NiPd (space group C2/m) was studied in PBEsol, where its unit-cell parameter a equals 8.779 Å, its lattice constant b equals 2.662 Å, its lattice parameter c equals 4.440 Å and its β angle of the conventional unit cell equals 103.4 °.
Within LDA, a Cd dopant on an Al site (Cd_Al) (site 2 of 3) in Al2Mo (space group Cmmm) (site fraction 1/36) (remark: doubtful: it includes the strain energy of another functional's geometry) is found to have a ΔE_sub of 1.6 eV.
Within PBEsol, the (10-10) AlMg surface (space group R-3m) (7.0 Å thick layer) is found to have an avg. NN distance rNN of 2.843 Å, a slab thickness between the outermost nuclei of 5.862 Å and a shortest interatomic distance of 2.761 Å.
Within LDA, Ge substituting for Sb in SbVS4 (space group P-6m2) (1 in 4) (remark: doubtful) is found to have a net μ_spin per cell of 1.313 Bohr magnetons.
Within HSE06@PBE, neutral antisite S on the W sublattice (S_W) in a sheet of WSSe (36-atom supercell) (remark: doubtful) is found to have an E_vac − E_CBM of 4.1 eV.
Within LDA, Cu substituting for Zn (site 2 of 5) in CdZn5O6 (space group P3m1) (1 in 15) is found to have a computed highest occupied to lowest unoccupied eigenvalue gap of 0.000 eV.
Measurements on bulk HfO2 (phase not stated) find a band gap of 5.8 eV. Within HSE06@PBE, the (100) t-HfO2 surface (5.3 Å thick layer) is found to have a computed Eg of 4.1 eV.
A nanosheet of Ge4Se3S was studied in MS2, where its IP equals 4.7 eV.
An As dopant on a S site (As_S) (site 1 of 3) in Be3CdS3Se (space group P3m1) (site fraction 1/12) was studied in PBEsol, where its ΔE_sub equals 2.3 eV.
A nanosheet of CrNiO4 (space group C2/m) (1L) was studied in PBE+D3(BJ), where its density of states within about 0.2 eV of the Fermi energy equals 0.443 states/eV per atom, its near-EF spin polarization equals 93.98 % and its maximum local spin moment equals 1.866 Bohr magnetons.
Within PBEsol, the (010) In2Ir surface (space group Fddd) (10.0 Å thick layer) is found to have a work function φ of 4.4 eV.
Sb substituting for Pt in PtTe (space group R-3m) (1 in 14) was studied in PBE, where its density of states within about 0.4 eV of the Fermi energy equals 0.477 states/eV per atom.
Ti2Hf3SiC6 (space group P31m) was studied in PBE (remark: doubtful: it includes the strain energy of another functional's geometry), where its mixing enthalpy with respect to P3m1 HfSiC2 and P3m1 HfTiC2 equals 45.26 meV atom⁻¹.
Ga3Al2BN6 (space group P3m1) was studied in PBEsol, where its theoretical density equals 4.948 g/cm3, its avg. NN distance rNN equals 1.782 Å, its unit-cell parameter a equals 6.102 Å, its lattice parameter c equals 7.450 Å, its average bond length from B to its 4 closest atoms equals 1.646 Å and its average bond length from Ga to its 4 closest atoms equals 1.943 Å.
Within LDA, a Sn dopant on an In site (Sn_In) in Ga3InSe2S2 (space group P3m1) (site fraction 1/4) is found to have a computed width of the largest electronic gap close to EF of 0.293 eV and a computed highest occupied to lowest unoccupied eigenvalue gap of 0.000 eV.
Within PBEsol, the (010) surface of ScAlN2 (space group Pmmn) (6.5 Å film) is found to have a computed Eg of 1.1 eV.